DFT results

- CaF2 (space group Fm-3m, no. 225), substitutional Br on the F site: r²SCAN with HSE06 band edges (remark: a charge may not be stable; such peaks were too low in GaN) photoluminescence peak energy for radiative recombination of a conduction-band electron with the defect in charge state +1 5.37 eV
- Sr+Sn co-substituted AlN in the zinc blende structure (cation site fractions: Sr 8.33%, Sn 8.33%), unstressed, disorder represented by a single Al40Sr4Sn4N48 quasirandom cell: DFT-r2SCAN (remark: not checked against measurements) a-axis length 4.508 Å